Calculated properties

r2SCAN+rVV10 gives TiTaSe4 [P2/m] an energy of formation of -1.1 eV per atom.

r2SCAN predicts that Zr2AlSi [Amm2] has an energy of formation of -0.8 eV per atom.

PBEsol gives Ca2Ir2Zn [Immm] an energy of formation of -0.4 eV per atom.

r2SCAN gives GeVO2 [R-3m] an energy of formation of -1.8 eV per atom.

r2SCAN gives Sr7V4Te12O41 [P-1] an energy of formation of -2.0 eV per atom.

r2SCAN predicts that Sc3Ni2 [P-1] has an energy of formation of -0.4 eV per atom.

r2SCAN gives L10 MnPd an energy of formation of -0.5 eV per atom.

r2SCAN predicts that cadmium pyroborate (Cd2B2O5) [P-1] has an energy of formation of -2.1 eV per atom.

r2SCAN gives ScNb3O9 [C2/c] an energy of formation of -3.0 eV per atom.

r2SCAN+rVV10 gives NaRhTe2 [P-3m1] an energy of formation of -0.7 eV per atom.

r2SCAN gives Li2Ba4Cd3P6 [Cmcm] an energy of formation of -1.0 eV per atom.

r2SCAN predicts that NaMgBO3 [C2/m] has an energy of formation of -2.6 eV per atom.